Simulation summary

Crystal; System; Functional; Remark; Result
a-SiO₂ terminated by OH at an areal density of 4.1 nm⁻²; band of the O-H stretch of OH bonded to Si (2 modes per cell) at the reacting site before the step O-H* + SiCl4 → O-SiCl3* + HCl, 1.5 nm² cell; r2SCAN+rVV10; "such values missed their lab check in r2SCAN+rVV10; one small patch, and a learned potential made the glass"; "harmonic wavenumber of the band's lowest mode 3831 cm-1; harmonic wavenumber of the band's highest mode 3861 cm-1; harmonic wavenumber (as seen by a field normal to the surface) 3859 cm-1; harmonic wavenumber (as seen by a field parallel to the surface) 3835 cm-1"
Si(001)-2x1 with a chemisorbed Cl layer; band of the antisymmetric Si-Cl stretch of Cl bonded to Si (2 modes per cell) at the reacting site after the step SiCl2(g) + Cl* → SiCl3* (at a surface Ge atom next to Si), 2.4 nm² cell; r2SCAN+rVV10; the product may have lower forms; "harmonic wavenumber of the band's lowest mode 581 cm-1; harmonic wavenumber of the band's highest mode 593 cm-1; harmonic wavenumber (as seen by a field normal to the surface) 581 cm-1; harmonic wavenumber (as seen by a field parallel to the surface) 589 cm-1"
β-Si3N4(0001) with 6.0 NH2 and 6.0 NH per nm²; band of the antisymmetric deformation of CH3 bonded to Si (6 modes per cell) at the reacting site after the step N-H* + SiMe3Cl → N-SiMe3* + HCl, 1.5 nm² cell; r2SCAN+rVV10; "such values missed their lab check in r2SCAN+rVV10; the product may have lower forms"; "harmonic wavenumber of the band's lowest mode 1432 cm-1; harmonic wavenumber of the band's highest mode 1461 cm-1; harmonic wavenumber (as seen by a field normal to the surface) 1457 cm-1; harmonic wavenumber (as seen by a field parallel to the surface) 1446 cm-1"
Ge(100)-(2×1) with the dangling bond of each dimer atom saturated by H; "band of the rock of CH3 bonded to Si (mixed with the antisymmetric Si-C stretch of CH3 bonded to Si; the 3rd highest in wavenumber of 3 such; 3 modes per cell) at the reacting site after the step Ge-H* + SiMe3(NMe2) → Ge-SiMe3* + HNMe2, 1.3 nm² cell"; r2SCAN+rVV10; the product may have lower forms; "harmonic wavenumber of the band's lowest mode 676 cm-1; harmonic wavenumber of the band's highest mode 697 cm-1"